{"compound": "wet-etch step in which aqueous OH⁻ and N(CH₃)₄⁺ together break the Si-O bond of the SiO₂ model Si(OSiH₃)(OH)₂-OSiH₃", "system": "associative reaction path, 1 M etchant as a preformed complex, 3 added explicit waters", "method": "ωB97M-V/SMD//B3LYP-D4", "remark": "this method missed its lab check", "Gibbs energy barrier at 25 °C (largest rise from the reactants or any minimum reached first) [kJ/mol]": 57.5, "log10 of the Eyring rate per bond in s⁻¹ (25 °C, 1 mol/L of preassociated etchant)": 2.7}
{"compound": "TiN(111) ending in a complete oxygen layer at the would-be nitrogen sites, with every third O atom bonded to H", "system": "HfCl4 adsorbed on a full inhibitor layer of trimethoxy(propyl)silane (bound by Si(nPr)(OMe)3 + H* → SiC5H13O2* + CH4O; 1.8 per nm²), less one molecule per cell,, 1.62 nm² periodic slab model", "method": "rev-vdW-DF2//r2SCAN+rVV10", "remark": "not checked against measurements", "molecular adsorption energy (negative if bound) [eV]": -1.30}
{"compound": "clean W(110) surface", "system": "reaction MoCl5 → MoCl4* + Cl* at a full inhibitor layer of 1,3-diisopropylimidazol-2-ylidene (bound by IiPr → C9H15N2* + ½ H2; 1.3 per nm²), less one molecule per cell,, 1.48 nm² periodic slab model", "method": "optB88-vdW//r2SCAN+rVV10", "remark": "not checked against measurements; from a constrained structure, not a true saddle", "transition-state energy (relative to the separated reactants) [eV]": -6.18, "shift of the transition-state energy by the inhibitor (inhibited less uninhibited surface, each at its best site) [eV]": -0.19}
{"compound": "interstitial F at the metastable form of the coincidence interface of Al-terminated θ-CuAl2(001) with Ta-terminated WC-type TaN(0001)", "system": "one impurity atom per 1.08 nm², near-coincidence match of 3:15 surface cells, in-plane rotation 15°, misfit accommodated by straining TaN 0.1% and -3.7%", "method": "DFT (r2SCAN)", "remark": "not checked against measurements; an idealized interface, with no sites tried inside the TaN; the clean interface may be only metastable", "segregation energy from an interstitial site in bulk CuAl2 (negative if bound) (most stable site) [eV]": -0.84}
{"compound": "SiO2 on Si(001)", "system": "Si atom (bonded to 3 O at 1.61 to 1.63 Å and 1 S at 2.12 Å; bonded to the added S; 3.2 Å into the amorphous SiO2 from the interface) at a Si dangling bond (backed by three O) with added SH (charge 0; 3.3 Å into the amorphous SiO2 from the interface) in a stack", "method": "r2SCAN ΔSCF on HSE06 geometries", "remark": "atoms' shifts narrowly missed their lab check; one small model of the interface; the frozen core made Si's shifts 12% too large in test molecules; includes this model's interface dipole", "core-level Si 2p binding-energy shift (relative to the mean line inside the Si without the defect) [eV]": 3.85}
{"compound": "Cd₃Lu", "space_group": "Cmcm, No. 63", "system": "r2SCAN cell and atomic positions, with b > a > c", "method": "PBEsol + Boltzmann transport with a constant mean free path", "remark": "the same calculation in r2SCAN missed its lab check; the mean Hall coefficient's sign depends on the scattering that is assumed", "ordinary weak-field Hall coefficient at 295 K (negative if electron-like) (field along a) [×10⁻¹⁰ m³/C]": -0.817, "ordinary weak-field Hall coefficient at 295 K (negative if electron-like) (field along b) [×10⁻¹⁰ m³/C]": 0.390, "ordinary weak-field Hall coefficient at 295 K (negative if electron-like) (field along c) [×10⁻¹⁰ m³/C]": 2.10, "ordinary weak-field Hall coefficient at 295 K (negative if electron-like) (averaged over directions) [×10⁻¹⁰ m³/C]": 0.557}
{"compound": "ferroelectric orthorhombic (Pca2_1) ZrO₂ (001) film sandwiched between short-circuited LaO-terminated LaNiO₃(001) electrodes", "system": "8 cation planes thick, cubic perovskite LaNiO3 strained to fit the film, abrupt single-domain model, polarization counted from cubic fluorite", "method": "HSE06 band edges on the r2SCAN+rVV10 line-up", "remark": "this method missed its lab check; the electrode is strained by up to 5.7%; an electrode reconstructed", "electron barrier (interface that the polarization points away from) [eV]": 3.10, "electron barrier (interface that the polarization points toward) [eV]": 2.79, "hole barrier (interface that the polarization points away from) [eV]": 2.40, "hole barrier (interface that the polarization points toward) [eV]": 2.72}
{"compound": "CSi", "space_group": "P6₃mc, No. 186", "system": "one Sb atom replacing one Si atom at the (5,3)-type triple Shockley SF on (0001), 4H polytype, Zhdanov symbol read towards the Si-terminated face, charge state q = +1", "method": "HSE06 on r2SCAN geometries (VASP)", "remark": "not checked against measurements; uncertain by about 0.01 eV from the potential step across the fault", "segregation energy (on the site nearest the fault plane, negative if bound, from the bulk's hexagonal site, from the side of the polar fault on which the guest's energy is lower) [eV]": 0.185, "segregation energy (on the lowest site near the fault, negative if bound, from the bulk's hexagonal site, from the side of the polar fault on which the guest's energy is lower) [eV]": 0.113}
{"compound": "amorphous In-Ga-Zn oxide (In:Ga:Zn = 2:1:2)", "system": "O atom (neighbours Ga at 1.85 Å (which has 4 O), Ga at 1.87 Å (4 O), Zn at 2.09 Å (3 O); 3.16 Å from the defect) at an O vacancy (charge 0; the missing O was bonded to 1 In, 1 Ga and 2 Zn; nearest metals Zn at 1.6 Å, Ga at 1.8 Å, Zn at 1.8 Å, In at 2.9 Å and Zn at 3.4 Å)", "method": "HSE06 ΔSCF on r2SCAN geometries", "remark": "not checked against measurements; a learned potential made the glass", "core-level O 1s binding-energy shift (relative to its element's mean in the defect-free film) [eV]": 0.11}
{"compound": "CH₂NH* → CH₂N* + H* on the Si-terminated CoSi₂(111) surface", "method": "rev-vdW-DF2", "N-H distance in the transition state (breaking bond) [Å]": 1.57, "magnitude of the transition state's imaginary frequency (rigid slab) [cm-1]": 1251, "net Bader charge on the adsorbate in the transition state [e]": -1.22, "zero-point correction to the forward barrier [eV]": -0.20}
{"compound": "gas-phase bond fission of BHI₂ yielding BI₂ + H", "method": "ωB97M-V//ωB97X-D3(BJ)", "remark": "not checked against measurements", "bond dissociation energy at 0 K [eV]": 4.38}
{"compound": "Si(111), with one H on each top Si atom", "system": "etch step (*Si)GeHCl2 + HCl(g) → *SiH + GeHCl3(g) (HCl breaking the last Ge-Si back bond), 1.15 nm² cell", "method": "transition-state theory on HSE06-D3(BJ)//r2SCAN+rVV10", "remark": "r2SCAN+rVV10 missed its lab check on barriers", "log10 of the rate of crossing the barrier in s⁻¹ (from the gas at 1 Torr, per free site, 25 °C)": -27.3, "log10 of the rate of crossing the barrier in s⁻¹ (from the gas at 1 Torr, per free site, 250 °C)": -14.4, "log10 of the rate of crossing the barrier in s⁻¹ (from the gas at 1 Torr, per free site, 600 °C)": -7.5, "log10 of the rate constant of crossing the barrier in s⁻¹ (from the adsorbed state, 25 °C)": -22.2, "log10 of the rate constant of crossing the barrier in s⁻¹ (from the adsorbed state, 250 °C)": -7.8, "log10 of the rate constant of crossing the barrier in s⁻¹ (from the adsorbed state, 600 °C)": -0.1}
{"compound": "gaseous SeH(OtBu)⁻", "system": "doublet, anion of: (tert-butoxo)hydridoselenium", "method": "ωB97X-D3(BJ)", "zero-point energy [eV]": 3.552}
{"compound": "[Fe(NH₃)(H₂O)₅]2+ (solvent: water)", "system": "oct., mult. = 5", "method": "B3LYP-D4/C-PCM with no outer waters", "O-H bond length of the most positive H [Å]": 0.971, "zero-point energy [kJ/mol]": 416.2, "coordination number of Fe": 6}
{"compound": "rutile-type TiO₂", "system": "(101) film clamped to the lattice of SnO2, space group Pc, the ideal rutile cell's axes, single domain at 0 K and fixed strain", "method": "DFT-PBEsol", "remark": "the same calculation in r2SCAN+rVV10 missed its lab check; the cell is polar, so this may be a frozen ferroelectric's response; undoped rutile TiO2 comes out much too soft", "permittivity between fields of ±1 MV/cm (normal to the film)": 192, "polarization induced by 1 MV/cm (normal to the film, in the stiffer sense) [μC/cm²]": 13.43, "energy density stored at 1 MV/cm (normal to the film, in the stiffer sense) [J/cm³]": 6.29}
{"compound": "methylated amorphous SiO₂ with 2.8 Si-CH₃/nm² and 1.4 OH/nm² (model of SiOCH)", "system": "reaction O-H* + Mo(C6H6)2 → O-Mo(C6H6)(C6H6·H)*, 1.45 nm² surface unit cell, gas-phase pressure of 10 Pa", "method": "transition-state theory on rev-vdW-DF2//r2SCAN+rVV10", "remark": "this method missed its lab check on sticking probabilities; a lower path may exist; a structure isn't fully relaxed; one patch of a glass that a learned potential made; the slab may have a lower form", "log10 of the forward rate per site in s⁻¹, ignoring the reverse reaction (250 °C)": -7.9}
{"compound": "substitutional hydrogen on an oxygen site, H_O, in amorphous indium gallium zinc oxide (In:Ga:Zn = 1:1:2)", "system": "-1 charge state, H–Ga and H–In bond lengths 1.55 and 2.09 Å, shortest H···O distance 2.81 Å", "method": "DFT (r2SCAN)", "remark": "a learned potential made the glass; this method's wavenumbers just missed their lab check", "highest harmonic wavenumber of H [cm-1]": 1964, "Bader charge of H [e]": -0.42}
{"compound": "one adsorbed Ir atom on a (110)-oriented Ta substrate compressed by 3% along both in-plane directions", "method": "DFT-PBEsol", "remark": "not checked against measurements", "hopping diffusion barrier in the easiest direction [eV]": 0.735}
{"compound": "clean Mo(110) surface", "system": "MoO2Cl2 adsorbed on a full inhibitor layer of ethanethiol (bound by EtSH → C2H5S* + ½ H2; 5.9 per nm²), 1.54 nm² periodic slab model", "method": "r2SCAN+rVV10", "remark": "not checked against measurements; it binds more strongly between the inhibitors; the adsorbed precursor is ionized, so this holds only at about one per cell", "molecular adsorption energy (negative if bound) [eV]": -1.26}
{"compound": "InP", "space_group": "F-43m, No. 216", "system": "Bi_P at the ISF on the (111) plane, defect charge of 0", "method": "r2SCAN (VASP)", "Bader charge of Bi (on the site nearest the fault plane) [e]": -0.5, "shortest Bi-In distance (on the site nearest the fault plane) [Å]": 2.810, "displacement of Bi off its site (on the site nearest the fault plane) [Å]": 0.02, "Bader charge of Bi (far from the fault) [e]": -0.5, "shortest Bi-In distance (far from the fault) [Å]": 2.807, "displacement of Bi off its site (far from the fault) [Å]": 0.00}
{"compound": "a-InGaO (In:Ga = 1:5)", "system": "O atom (bonded to 1 In and 3 Ga; to 1 In and 2 Ga without the defect; 2.07 Å from the defect) at an O vacancy holding one H (charge -1; as H on metal; the missing O was bonded to 3 Ga; nearest metals Ga at 2.1 Å, Ga at 2.2 Å, Ga at 2.3 Å, Ga at 3.1 Å and Ga at 3.7 Å)", "method": "HSE06 on r2SCAN geometries", "remark": "such values missed their lab check; a learned potential made the glass; metals trap two of the electrons, and in HSE06 such forms are almost never as stable as charge +1; includes a lasting rearrangement of the glass; the sign means little, as η is near 1", "quadrupole coupling C_Q of ¹⁷O [MHz]": 1.98}
{"compound": "clean Cu(111) surface", "system": "reaction Mo(MeCp)(CO)2(NO) → C8H6MoNO3* + H* (by C-H scission; Mo(MeCp)(CO)2(NO) = dicarbonyl(methylcyclopentadienyl)(nitrosyl)molybdenum), 0.88 nm² periodic slab model", "method": "rev-vdW-DF2//r2SCAN+rVV10", "remark": "r2SCAN+rVV10 missed its lab check on barriers; a lower path may exist", "activation barrier (from the adsorbed state) [eV]": 1.56, "transition-state energy (relative to the separated reactants) [eV]": 0.82}
{"compound": "underdense amorphous InGaZnO₄ of density 5.24 g/cm³", "system": "Zn atom (bonded to 4 O at 1.91 to 2.09 Å), pristine, quenched model 1", "method": "HSE06 on r2SCAN geometries", "remark": "such values missed their lab check; a learned potential made the glass", "quadrupole coupling C_Q of ⁶⁷Zn [MHz]": -17.1}
{"compound": "gas-phase dissociative electron attachment e⁻ + PMe2 → PMe⁻ + CH3", "method": "B2GP-PLYP-D3(BJ)//ωB97X-D3(BJ)", "remark": "not checked against measurements", "thermochemical threshold energy at 0 K [eV]": 2.29}
{"compound": "gaseous RuMeF3⁻", "system": "quartet, anion of: trifluoro(methyl)ruthenium", "method": "B2GP-PLYP-D3(BJ)//ωB97X-D3(BJ)", "electronic energy of the doublet relative to the quartet [eV]": 0.62}
{"compound": "polar orthorhombic (Pca21) ZrO2 with Ga on 3.12% of the cation sites and F on 1.56% of the anion sites", "system": "stress-free, one quasi-random Zr31GaO63F cell", "method": "r2SCAN+rVV10", "remark": "not checked against measurements", "Hill bulk modulus [GPa]": 203, "Hill shear modulus [GPa]": 104}
{"compound": "the aqueous cleavage of the Ti-N bond of Ti(OH)3-NHTi(OH)3 (a cluster model of the oxidised surface of a nitride of Ti) by H2PO4⁻", "system": "3 further explicit waters, etchant at 1 mol/L, a path on which the metal first binds the new group", "method": "ωB97M-V/SMD//B3LYP-D4", "remark": "this method missed its lab check; includes the metal's uptake of water; the metal may hold too few waters; forms with a further bridge, which can be much lower, were left out", "electronic energy of the reactant complex relative to the separated reactants [kJ/mol]": -74.4, "electronic energy of the first transition state relative to the separated reactants (Ti-O forms) [kJ/mol]": -70.0, "electronic energy of the intermediate relative to the separated reactants (with the bond whole and a new group other than water on the metal) [kJ/mol]": -131.8, "electronic energy of the second transition state relative to the separated reactants (Ti-N breaks) [kJ/mol]": -80.5, "electronic energy of the product complex relative to the separated reactants [kJ/mol]": -142.3}
{"compound": "amorphous indium gallium zinc oxide with an atomic ratio of In:Ga:Zn = 5:1:6", "system": "O atom (neighbours In at 2.02 Å (which has 5 O), In at 2.19 Å (6 O), In at 2.20 Å (7 O); 2.93 Å from the defect) at an O vacancy (charge +2; the missing O was bonded to 1 In and 3 Zn; nearest metals Zn at 1.8 Å, Zn at 2.4 Å, Zn at 2.5 Å, Zn at 2.9 Å and In at 3.2 Å), spectral broadening 1 eV, measured ZnO peak used as the energy calibration standard", "method": "r2SCAN with a full core hole", "remark": "such values missed their lab check; a learned potential made the glass", "onset of the O K-edge absorption (where the cross-section reaches 0.25 Mb) [eV]": 530.46, "centroid of the O K-edge absorption (over 528 to 548 eV) [eV]": 538.43, "peak energy of the O K-edge absorption (1st of 3 peaks) [eV]": 532.7, "peak energy of the O K-edge absorption (2nd of 3 peaks) [eV]": 538.0, "peak energy of the O K-edge absorption (3rd of 3 peaks) [eV]": 545.2}
{"compound": "C₂H₄ adsorbate on the Si termination of hexagonal MoSi₂(10-11)", "method": "optB88-vdW//rev-vdW-DF2", "remark": "the same calculation in rev-vdW-DF2 missed its lab check on binding energies", "harmonic free energy of adsorption at 10 Pa (200 °C) [eV]": -0.12, "harmonic free energy of adsorption at 10 Pa (300 °C) [eV]": 0.14, "harmonic free energy of adsorption at 10 Pa (400 °C) [eV]": 0.39}
{"compound": "gaseous MoCpBr⁺", "system": "quartet, cation of: bromo(cyclopentadienyl)molybdenum", "method": "ωB97X-D3(BJ)", "Mo-C distance (center to ligand) [Å]": 2.286, "Mo-Br distance [Å]": 2.357, "Br-Mo-Cp angle [degrees]": 179}
{"compound": "diamond-cubic Ge", "space_group": "Fd-3m", "system": "interstitial Ni, neutral", "method": "DFT-PBEsol", "distance from Ni to Ge (the 6 nearest Ge) [Å]": 2.42}
{"compound": "α-Al2O3", "space_group": "R-3c", "system": "interstitial Cr", "method": "DFT (r2SCAN)", "remark": "the guest may have taken a host atom's site", "distance from the Cr atom to its nearest neighbour, O (charge +4) [Å]": 1.77, "distance from the Cr atom to its nearest neighbour, O (charge +3) [Å]": 1.90}